Computed values

We ran HSE06 on Mn3N (P6322) (remark: not the ground state) and found that its N(E) within ~0.2 eV of EF is 0.311 states/eV per atom, its spin polarisation near the Fermi level is -85.54 % and its largest atomic spin magnetic moment is 3.888 μ_B.
We ran WC on Al₄Pt₂GaGe (aluminum platinum gallium germanide) (P6̄m2) and found that its N(E) within ~0.2 eV of EF is 0.266 states/eV per atom.
We ran MS-PBEl on Zr3Mo (Cmmm) and found that its N(E) within ~0.2 eV of EF is 1.228 states/eV per atom.
When CdSnZn₂Te₄ (cadmium tin zinc telluride) (C2/m) is calculated with HISS, the N(E) within ~0.2 eV of EF is 0.106 states/eV per atom.
When the Co-Pd-Ag-In compound CoPdAg₂In (P3m1) ((0001) biaxial strain, ε = +2.4%) is calculated with r2SCAN+rVV10, the N(E) within ~0.2 eV of EF is 0.486 states/eV per atom, the spin polarisation near the Fermi level is -27.80 %, the largest atomic spin magnetic moment is 2.109 μ_B, the E(ε) − E(0) is 10.77 meV/atom and the average in-plane stress (tensile positive) is 3.916 GPa.
When Sr3PdAl3Ge2 (P-62m) (on the lattice of Ca3PdAl3Ge2) is calculated with WC (remark: doubtful), the N(E) within ~0.2 eV of EF is 0.396 states/eV per atom.
We ran r2SCAN on CaNiSi₂ (calcium nickel silicide) (R3m) and found that its N(E) within ~0.2 eV of EF is 0.307 states/eV per atom, its Fermi velocity averaged over the Fermi surface is 5.289 10⁵ m/s, its Drude plasma energy ħω_p averaged over directions is 3.993 eV, its basal-plane Drude plasma energy ħω_p is 4.438 eV, its ħω_p,c is 2.905 eV and its bulk resistivity × MFP, directional mean is 21.05 10⁻¹⁶ Ω m².
When the V-Ta-W compound VTa₂W₃ (P4/mmm) (cell parameters taken from TiTa₂W₃) is calculated with optB88-vdW, the N(E) within ~0.2 eV of EF is 0.834 states/eV per atom.